## Ba2CoSbO6 (C2/c)
GGA-PBEsol results
maximum atomic magnetic moment μ_max: 2.56 μ_B
μ_0M_s: 0.00 T
Fermi-level spin polarization magnitude: 0.0 %
energy advantage of parallel spin alignment over the best alternative arrangement: -82 meV per magnetic atom